Calculated properties

| Crystal | System | Theory | Remark | Result |
|---|---|---|---|---|
| outward migration of sulfur at the Si-terminated (112) face of tetragonal MoSi₂ | absorbed S (up to 2.15 Å deep) to adsorbed, each in its lowest-energy site, 1.2 atoms/nm² | RPBE on rescaled rev-vdW-DF2 geometries | not checked against measurements; metastable, as a structure with a displaced host atom lies over 1 eV lower; the saddle leads to a state with a displaced host atom; not the effective barrier, as the route passes a lower minimum that would trap the atom | ETS − EIS without zero-point energy 0.22 eV |
| amorphous oxide with a metal composition of In:Ga:Zn = 2:1:2 | O atom (bonded to 2 In and 1 Zn; to 2 In, 1 Ga and 1 Zn without the defect; 3.52 Å from the defect) at interstitial H (charge +1; as a hydroxyl; nearest metals In at 2.6 Å, In at 2.7 Å, Ga at 2.7 Å, In at 2.8 Å and In at 3.0 Å) | r²SCAN | such values missed their lab check; a learned potential made the glass | ¹⁷O C_Q 3.70 MHz; electric field gradient asymmetry parameter 0.79 |
| a-InGaO (In:Ga = 2:1) | O atom (neighbours Ga at 2.00 Å (which has 5 O), In at 2.09 Å (5 O), In at 2.16 Å (6 O), In at 2.44 Å (7 O)), quenched structure 2, no defects, broadening of 1 eV, energy axis shifted so the ZnO peak matches experiment | r2SCAN with a full core hole | such values missed their lab check; a learned potential made the glass | onset energy of the oxygen K-edge NEXAFS spectrum at the 0.25 Mb level 531.63 eV; E_centroid (O K-edge XAS, 528–548 eV) 538.63 eV; O K-edge XAS peak position (1st of 3 peaks) 533.8 eV; O K-edge XAS peak position (peak 2 of 3) 539.7 eV; energy position of peak 3 of 3 in the O K-edge absorption spectrum 545.4 eV |
| clean (1̄11)-oriented monoclinic ZrO₂ surface | surface O atom (bonded to 2 Zr, and to In of the adsorbate; level with the adsorbate-free surface's top heavy atom) beside intact adsorbed InMe3, coverage = 0.75/nm2 | PBEsol ΔSCF on r2SCAN+rVV10 geometries | its lab check passed, but had no case like this | EB(O 1s) (adsorbate-free surface E_vac = 0, calibrated to one experimental line) 534.71 eV; O 1s binding energy shift relative to the substrate peak -0.62 eV |